formula	symmetry	system	theory	remark	calculated band gap [eV]	experiment
monoclinic ordered Sr$_{0.75}$Ca$_{0.25}$Ag$_2$	Cm	-	HSE	-	0.00	-
SbSBr	P3m1	-	Hartree-Fock	-	6.58	SbSBr (Pnma): optical gap 2.2 eV (approximate, light absorption)
monoclinic ordered Ba$_{0.5}$Sr$_{0.5}$In$_2$O$_4$	Pm	-	HSE	-	3.61	-
NiSe2	P-3m1	-	HSE	-	0.00	-
monoclinic B5 N3 P2	Cm	-	HSE	doubtful	0.43	-
tetragonal Ag2 Au2 Sr1	I4/mmm	-	LDA (VWN)	-	0.00	-
rhombohedral Mo4 Ta3	R3m	-	MS2	-	0.00	-
Fe2AlGaGe2	P4mm	-	HISS	-	0.00	-
ScMg3AlO6	R3m	-	GW (G0W0@PBEsol)	-	5.55	-
InGa3As2P2	Amm2	-	HSE	-	1.25	-
NiAs-type NbS	P63/mmc	-1% uniaxial strain along [1-100]	HISS	-	0.00	-
monoclinic Li2 S5 Sr2 Th1	C2/m	-	HSE	-	2.46	-